First-principles data

According to RPBE-D3//r2SCAN+rVV10, SiH2(NMe2)2 adsorbed on Si(100)-(2×1), with one OH and one H on each dimer, and every OH on the same side of the row (coverage 0.85 per nm², intact) (remark: not checked against measurements) has an energy of adsorption, negative when adsorption is favorable of -0.81 eV. At the detailed balance with unit sticking on RPBE//rev-vdW-DF2 level, CH3NCH2 adsorbed on Si-terminated TaSi2(10-12) (remark: the same calculation in rev-vdW-DF2 missed its lab check on binding energies) shows a desorption rate constant at 200 °C, log10(k/s⁻¹) of 9.1, a desorption rate constant at 300 °C, log10(k/s⁻¹) of 10.7 and a desorption rate constant at 400 °C, log10(k/s⁻¹) of 11.8. At the ωB97X-D3(BJ) level, the transition state of the gas-phase ligand exchange Ni(tmeda)Cl2 + Si2H6 → NiH(tmeda)Cl + SiH3SiH2Cl (triplet path; tmeda: tetramethylethylenediamine) shows an absolute value of the imaginary frequency of 180 1/cm, a Ni–Si bond length (additional bond between the reactants) of 2.85 angstrom, a Mayer bond order for the additional inter-reactant Ni-Si bond of 0.18, a total Hirshfeld charge of the reactant 1 fragment of 0.17 e and a summed atomic spin populations Σρ_spin of the reactant 1 fragment of 1.89. At the ωB97M-V//r2SCAN+rVV10 level, the reaction O-H* + SiHMe(OEt)2 → O-SiHMe(OEt)* + EtOH (first ligand exchange) on a-SiO$_2$ with 4.1 OH/nm² (1.45 nm² cell) (remark: r2SCAN+rVV10 missed its lab check on barriers; one patch of a glass that a learned potential made) shows a barrier height referenced to the adsorbed state of 1.30 eV, a ΔE‡ measured from the infinitely separated reactants of 0.00 eV and a reverse reaction barrier relative to the adsorbed product state of 1.29 eV.